| Formula | Space group | System | Functional | DOS near E$_{F}$ (about ±0.4 eV) [states/eV per atom] |
|---|---|---|---|---|
| LaIrSi$_{3}$ | I4mm, tetragonal | - | DFT-r2SCAN | 0.285 |
| BaSn$_{3}$ | P6$_{3}$/mmc, hexagonal | neutral vacancy on the Sn sublattice (VSn), 24-atom cell | LAK | 0.389 |